Simulation summary

r2SCAN meta-GGA gives Ti2Ga2Al(210) [P4/m, No. 83] a surface energy of 1.71 J/m2.

r2SCAN+rVV10 gives CaAl2Si2-type BaCd2As2 [P-3m1] an energy of formation of -0.80 eV/atom.

r2SCAN meta-GGA gives Lu3Co2Cd [P4/mmm, No. 123] a bulk modulus of 78 GPa.

r2SCAN meta-GGA predicts that V6NiRh [Pm-3, No. 200] has an energy of formation of -0.26 eV/atom.

r2SCAN meta-GGA predicts that tripotassium vanadate(112) [I-42m, No. 121] has a surface energy of 0.26 J/m2.

HSEsol gives Ca3PbBr8 [P63mc, No. 186] a net moment of 0.00 μB/atom.

the study of a defect (r2SCAN+rVV10, against HSE06's band edges) predicts that the point defect Co_i in ordered Hg0.25Cd0.75S [P-43m, No. 215] has a defect's formation energy in mid-gap, under the growth that favours it of 1.14 eV and an interstitial's formation energy in mid-gap, from its element of 0.48 eV.

r2SCAN+U predicts that Ni9O10 [P-1, No. 2] has a calculated least direct gap of 0.75 eV.